Simulation summary

[GGA-PBEsol] ordered Ta0.2Nb0.8C [Amm2, orthorhombic]: volume = 11.3 Å³ per atom
[PET-OMAD-S (machine-learned potential)] NbSSe, freestanding sheet, +0.75% biaxial strain in its plane (remark: without LO-TO splitting): highest zone-center phonon frequency = 349 cm⁻¹